Computed values

DFT (r2SCAN) predicts that NbW2Mo (Pm) (at 6 GPa) has a density of states N(E) averaged over approximately EF ± 0.2 eV of 0.387 states/eV per atom and a mean Fermi speed of 7.977 10⁵ m/s. LDA (VWN) gives CeLaOs4 (F-43m) (remark: doubtful) a density of states N(E) averaged over approximately EF ± 0.2 eV of 0.807 states/eV per atom. r2SCAN+rVV10 predicts that Ba3Hf3Al2N2 (P-4m2) has a density of states N(E) averaged over approximately EF ± 0.2 eV of 0.623 states/eV per atom. DFT (r2SCAN) predicts that Mg2Sn3O5 (R3m) has a density of states N(E) averaged over approximately EF ± 0.2 eV of 0.102 states/eV per atom. DFT (PBEsol) predicts that LiZnB2 (P-6m2) has a density of states N(E) averaged over approximately EF ± 0.2 eV of 0.156 states/eV per atom and a mean Fermi speed of 10.32 10⁵ m/s. DFT (PBEsol) predicts that SiC (P63/mmc) has a density of states N(E) averaged over approximately EF ± 0.2 eV of 0.116 states/eV per atom and a ΔE relative to P3m1 of 711.8 meV/atom. DFT (LDA) predicts that B2 ZrRu (under biaxial strain of +2.4% in the (001) plane, other dimensions fixed) has a density of states N(E) averaged over approximately EF ± 0.2 eV of 0.338 states/eV per atom, a mean Fermi speed of 6.406 10⁵ m/s, an elastic strain energy of 27.81 meV/atom and an avg. in-plane stress (+ = tension) of 10.83 GPa. rev-vdW-DF2 predicts that GeSi3C (R3m) has a density of states N(E) averaged over approximately EF ± 0.2 eV of 0.070 states/eV per atom.